| formula | space group | method | result |
|---|---|---|---|
| Sc2Ir | Fddd | PBE | volume 20 Å³ per atom |
| LiMnWCl6 | R3 | r2SCAN+U | theoretical band gap 4.2 eV |
| Mn2FeCoSb4 | P2/m | PBE | density 7.97 g/cm³; energy above competing phases 55 meV/atom; cohesive energy 3.60 eV/atom; states at Fermi level 0.41 per eV per atom |
| BaCrO2 | Cmcm | r2SCAN | largest atomic moment 2.80 μB; magnetisation 0.00 T; lead of parallel spins over the best other order -157 meV per magnetic atom |